Calculated properties

At the DFT (PBE) level, TaSiC2 in P3m1, no. 156 shows a lattice constant a of 3.220 Å, a lattice constant c of 5.556 Å, a density of 7.757 g/cm³, a mean distance to the nearest neighbour of 1.970 Å, a shortest distance from Ta to its first shell of neighbours of 2.060 Å and a longest distance from Ta to its first shell of neighbours of 2.179 Å. According to AM05, B4NP2As in Amm2, no. 38 (pressurized to 4 GPa) has a volume of 10.4 Å³ per atom. According to GW (G0W0@PBE), ZnCdMgO3 in P3m1, no. 156 (under biaxial strain of -1% in the (11-20) plane) has a calculated smallest direct gap of 2.433 eV. According to DFT (PBE), ZrSnS2Se2 in C2 (-1.5% uniaxial strain along [010]) has a volume of 33.2 Å³ per atom. According to AM05, YAlO3 in Imma (remark: doubtful: it includes the strain energy of another functional's geometry) has a formation energy of -3.27 eV per atom. In experiments on YAlO3 (perovskite, Pnma), the formation enthalpy is -1813.4 kJ/mol (298 K). At the DFT (PBEsol) level, a sheet of Ge2S3Se shows a formation energy of -0.22 eV per atom. At the DFT (r2SCAN) level, GeSi2O6 in C222, no. 21 (under uniaxial strain of +1% in the [100] direction, other dimensions fixed) shows a mean distance to the nearest neighbour of 1.626 Å, a shortest distance from Si to its first shell of neighbours of 1.612 Å and a longest distance from Si to its first shell of neighbours of 1.614 Å. According to DFT (LDA), Co11Rh in Pmm2, no. 25 (pressurized to 15 GPa) has a net magnetic moment of 1.34 μB per atom. According to DFT (PBE), AlGaMn4B4 in C2/m, no. 12 (under biaxial strain of +1% in the (010) plane) has a net magnetic moment of 0.17 μB per atom. At the MACE-MPA-0 (machine-learned potential) level, ZnSnO3 in C2/m (+3% uniaxial strain along [001], other dimensions held) shows an energy relative to the unstrained cell of 5.974 meV/atom and a uniaxial stress, positive in tension of 4.915 GPa. According to PET-MAD-S 1.6 (machine-learned potential), Ti2ZrWSi8 in Amm2, no. 38 has a formation energy of -0.42 eV per atom. According to PET-OMat-S (machine-learned potential), MoTiN2 in P3m1, no. 156 has a volume of 9.9 Å³ per atom.